Calculated properties

We ran PBEsol on Y3ZnGa2 in I4/mmm (-3% biaxial strain in the (001) plane) and found that its density of states N(E) averaged over approximately EF ± 0.4 eV is 0.599 states/eV per atom, its strain energy Es is 11.25 meV per atom and its average in-plane stress (tensile positive) is -2.399 GPa. When V3Pd2Pt in P4/mmm is calculated with r²SCAN, the E_f is -0.33 eV/atom. When Pb4Cu4TeSSe4 in P-1 (-1.2% biaxial strain in the (100) plane) is calculated with vdW-DF3-opt2, the strain energy Es is 1.068 meV per atom and the average in-plane stress (tensile positive) is -0.521 GPa. We ran r2SCAN-L on Ag5Cu3 in Amm2 and found that its density of states N(E) averaged over approximately EF ± 0.2 eV is 0.267 states/eV per atom. We ran AM05+SOC on CuSiO3 in Pmma (remark: not the ground state) and found that its magnetic moment per atom is 0.20 μ_B/atom. We ran r²SCAN on URh5Al2 in I4/mmm and found that its cell volume per atom is 14.6 Å³ per atom. When Li2ThBi2 in P-3m1 (external pressure of 2 GPa) is calculated with HSE12+SOC (remark: doubtful: the gap is so narrow that the bands may be crossed or inverted), the theoretical Eg (direct) is 0.731 eV. When WRe2S4Se2 in P-6m2 is calculated with r2SCAN+rVV10 (remark: doubtful), the magnetic moment per atom is 0.13 μ_B/atom.